## TaTi3C2N2 (space group I4/mmm)
PET-OMAD-S (machine-learned potential) results
lowest optical-branch frequency at the BZ center (negative for an imaginary mode): 168.4 cm^-1

## LN-type zinc tin trioxide, biaxially strained by +2% in the (11-20) plane
DFT (r2SCAN) results
lowest optical-branch frequency at the BZ center (negative for an imaginary mode): 99.62 cm^-1
one-third of the trace of the high-frequency dielectric tensor: 4.408
zero-frequency electronic refractive index (directional average): 2.100

## tetragonal Mo4RuNb3 (space group No. 123)
DFT (PBEsol) results
lowest optical-branch frequency at the BZ center (negative for an imaginary mode): 68.08 cm^-1

## CdZnSeTe (space group P3m1)
PET-OMat-S (machine-learned potential) results
lowest optical-branch frequency at the BZ center (negative for an imaginary mode): 17.76 cm^-1